Calculated properties

Q: What does LDA give for stibnite Sb2S3 (+2.25% shear, axes [001] and [010])?
A: The calculated smallest direct gap is 1.289 eV.
Measurements on unstrained Sb2S3 (Pnma) find a smallest direct gap of 1.72 eV (single crystal, optical absorption).

Q: What does HSE give for tetragonal NaCu2VS4 (P-42m, #111) (uniaxial strain ε = +2.4% along [110])?
A: The lattice constant a is 5.478 Å, the lattice constant c is 6.851 Å, the density is 2.661 g/cm³, the mean distance to the nearest neighbour is 2.281 Å, the shortest distance from S to its first shell of neighbours is 2.167 Å and the longest distance from S to its first shell of neighbours is 2.323 Å.

Task: estimate the LDA result for tetragonal ZnAl2HfN4 (I-42m, #121).
Answer: volume 11.5 Å³/atom

Q: What does r²SCAN give for monoclinic YInTa2O8 (P2, #3) (at the lattice parameters of LaYTa2O8)?
A: The calculated smallest direct gap is 3.717 eV.

Task: estimate the GGA-PBEsol result for orthorhombic ordered Na2CuP0.5Sb0.5 (Amm2, #38).
Answer: hole mass (harmonic mean over directions) 0.471 m_e, shear modulus (Hill average) 17.12 GPa, Young's modulus (Hill average) 43.48 GPa, Poisson's ratio (Hill average) 0.270 and longitudinal speed of sound in a polycrystal 3.904 km/s

Task: estimate the r²SCAN result for orthorhombic Ta3W2Co (Cmmm, #65).
Answer: density of states within about 0.4 eV of the Fermi level 0.640 states/eV per atom, spin polarisation near the Fermi level 22.12 % and largest spin moment on one atom 1.501 μB

Task: estimate the LDA result for monoclinic CoNiCu4Al4 (Cm, #8) (at 3 GPa).
Answer: volume 12.2 Å³/atom

Q: What does HSE give for orthorhombic Sc4BiTe3 (Pmmm, #47)?
A: The density of states within about 0.2 eV of the Fermi level is 0.491 states/eV per atom.

Q: What does HSE give for La2ScAlO6 (C2/m)?
A: The volume is 12.0 Å³/atom.

Q: What does vdW-DF3-opt2 give for monoclinic AuPSe2 (Pm, #6) (at the lattice parameters of AuPS2)?
A: The density of states within about 0.2 eV of the Fermi level is 0.316 states/eV per atom and the mean Fermi velocity is 3.337 10⁵ m/s.

Task: estimate the TM result for hexagonal ZrIrSi (P-62m, #189).
Answer: density of states within about 0.2 eV of the Fermi level 0.478 states/eV per atom

Q: What does rVV10 give for cubic Kr (Fm-3m, #225)?
A: The energy relative to the hcp structure is 0.01 meV/atom.

Q: What does GW (G₀W₀@r2SCAN) give for Cs2SrSnGeS4 (Cm)?
A: The calculated smallest direct gap is 2.204 eV.

Q: What does GGA-PBEsol give for monoclinic ordered CsHgBrI1.5Cl0.5 (Pm, #6) (+1.6% strain along [001], no Poisson relaxation)?
A: The energy relative to the unstrained cell is 0.087 meV/atom and the uniaxial stress, positive in tension is 0.072 GPa.

Task: estimate the r²SCAN result for tetragonal Ga3NAs2 (I-4m2, #119) (+1.6% (001) biaxial strain).
Answer: strain normal to the (001) plane -1.521 %

Task: estimate the MACE-MPA-0 (machine-learned potential) result for rhombohedral DyInSe2 (R-3m, #166).
Answer: bulk modulus 32 GPa

Q: What does TASK give for rhombohedral Li2SnF6 (R3, #146) (at the lattice parameters of Li2PbF6)?
A: The electron effective mass is 1.35 m_e.

Task: estimate the LDA result for cubic Sc3Sn (Pm-3m, #221).
Answer: volume 21.0 Å³/atom

Task: estimate the LAK result for tetragonal LiSc2CSn (P4/mmm, #123).
Answer: density of states within about 0.2 eV of the Fermi level 0.370 states/eV per atom

Q: What does GGA-PBEsol give for Sc3YGaN5 (Imm2) (remark: without LO-TO splitting)?
A: The highest zone-center phonon is 646 cm-1.

Q: What does EAM (force field) give for C14 TaCo2 (P63/mmc, #194) (+1% (0001) biaxial strain)?
A: The energy relative to the unstrained cell is 2.431 meV/atom and the mean in-plane stress, positive in tension is 2.892 GPa.

Task: estimate the rMS-RPBEl result for tetragonal Sc4RuCo3 (P4/mmm, #123).
Answer: volume 15.6 Å³/atom

Task: estimate the GGA-PBEsol result for cubic ZrNbMnFe (F-43m, #216) (remark: without LO-TO splitting).
Answer: highest zone-center phonon 243 cm-1

Q: What does rev-vdW-DF2 give for C2H3AgClN (P21/m) (at 1.5 GPa)?
A: The volume is 12.3 Å³/atom.